| Crystal | Space group | System | Method | Result |
|---|---|---|---|---|
| tetragonal Ba1 Bi1 Ca1 Cu1 O5 | #99 | neutral calcium-on-barium antisite defect (Ca_Ba), 36-atom simulation cell | DFT-PBEsol | DOS near EF (about ±0.4 eV) 0.248 states/eV per atom; total magnetic moment per cell 0.000 μ_B; max. atomic spin moment ms 0.000 μ_B |
| trigonal Al1 Co2 Si2 | #164 | substitutional ruthenium on the aluminum site (Ru_Al), 1 of 6 replaced | DFT-PBEsol | DOS near EF (about ±0.4 eV) 0.461 states/eV per atom; degree of spin polarisation around EF -9.41 %; total magnetic moment per cell 2.624 μ_B; max. atomic spin moment ms 1.094 μ_B |
| monoclinic V₆C₅ | #12 | neutral missing carbon atom (Va_C) (site 2 of 3), 33-atom simulation cell | DFT (r2SCAN) | DOS near EF (about ±0.4 eV) 0.527 states/eV per atom |
| orthorhombic Co6 Ir1 Ni5 | #71 | - | DFT (LDA) | DOS near EF (about ±0.4 eV) 1.351 states/eV per atom; degree of spin polarisation around EF -46.51 %; max. atomic spin moment ms 1.635 μ_B |